Calculated properties

transition state for conversion of Ta(NH₂)₂I₃ and NH₃ into Ta(NH₂)₃I₂ and HI by homogeneous vapor-phase protonolysis, singlet-state reaction by ωB97X-D3(BJ) → r(Ta–I) for the bond being broken 4.24 Å, Ta-I Mayer bond order (breaking bond) 0.07, r(H–N) for the bond being broken 1.55 Å, H-N Mayer bond order (breaking bond) 0.21, r(Ta–N) for the bond being formed 2.08 Å, Ta–N Mayer bond order (forming bond) 0.91
protonolysis reaction Ta(CH₃)Cl₂I₂(g) + HI(g) → TaCl₂I₃(g) + CH₄(g) by ωB97X-D3(BJ) → d(Ta–I) of the new bond in the first product 2.61 Å, Mayer bond order of the first product's new tantalum–iodine bond 1.25, Hirshfeld charge of Ta in the first product 0.42 e, length of the newly formed H–C bond in the second product 1.10 Å, Mayer bond order of the new H-C bond in the second product 1.00
prereaction complex for gas-phase formation of Ta(OH)₄I and HI from Ta(OH)₃I₂ and H₂O by protonolysis, spin singlet by ωB97X-D3(BJ) → interatomic distance R(Ta-I) for the bond cleaved during the reaction 2.78 Å, Mayer bond order of the Ta–I bond broken in the reaction 0.92, interatomic distance R(H-O) for the bond cleaved during the reaction 0.97 Å, Mayer bond order of the H–O bond broken in the reaction 0.93, r_Ta–O (bond formed during the reaction) 2.30 Å, bond order (Mayer) of the Ta–O bond formed on going from reactants to products 0.39
transition state for conversion of Ta(NH₂)I₄ and NH₃ into Ta(NH₂)₂I₃ and HI by homogeneous vapor-phase protonolysis, singlet PES, step 2/2 by ωB97X-D3(BJ) → interatomic distance R(Ta-I) for the bond cleaved during the reaction 4.39 Å, Mayer bond order of the Ta–I bond broken in the reaction 0.06, interatomic distance R(H-N) for the bond cleaved during the reaction 1.48 Å, Mayer bond order of the H–N bond broken in the reaction 0.26, r_Ta–N (bond formed during the reaction) 2.07 Å, bond order (Mayer) of the Ta–N bond formed on going from reactants to products 0.91